DFT results

r2SCAN run on intermetallic ThPb [P-6m2] finished: energy of formation = -0.21 eV/atom
HSE06 run on CsAlF3 (cesium aluminum fluoride) [Fm-3m] finished: computed band gap = 5.07 eV